According to GGA-PBEsol, Cr2Mn2Fe2Si5 (Ibam) has a shear modulus of 110 GPa and a Young's modulus of 282 GPa.
According to r2SCAN+U, CoFe3In3O12Sn (R3) has a shear modulus of 76 GPa and a Young's modulus of 202 GPa.
At the r2SCAN+rVV10 level, Bi2CdInNa (P2/m) shows a shear modulus of 13 GPa and a Young's modulus of 34 GPa.
According to r2SCAN+U, F5FeMn (Pnma) has a shear modulus of 33 GPa and a Young's modulus of 88 GPa.
According to r2SCAN+U, CoF6Pd2 (P42/mnm) has a shear modulus of 22 GPa and a Young's modulus of 60 GPa.
At the r2SCAN+rVV10 level, PbSe4Sn3 (Pm-3m) shows a shear modulus of 32 GPa and a Young's modulus of 80 GPa.
At the r2SCAN meta-GGA level, chalcopyrite AlCuS2 shows a shear modulus of 38 GPa and a Young's modulus of 100 GPa.
According to r2SCAN meta-GGA, K3Cu2F9 (R-3c) has a shear modulus of 13 GPa and a Young's modulus of 33 GPa.
According to r2SCAN meta-GGA, CoPd2Te2 (Ibam) has a shear modulus of 40 GPa and a Young's modulus of 107 GPa.
At the r2SCAN meta-GGA level, FeLiO4Si (C2221) shows a shear modulus of 30 GPa and a Young's modulus of 77 GPa.
According to r2SCAN meta-GGA, Ta7MnC8 (Fm-3m) has a shear modulus of 195 GPa and a Young's modulus of 481 GPa.
According to r2SCAN+rVV10, AlMg2NaS4 (I-4) has a shear modulus of 18 GPa and a Young's modulus of 48 GPa.